First-principles data

At the r²SCAN+rVV10 level, GaSCl (space group Pmn2_1) shows a volume of 23.4 Å³/atom.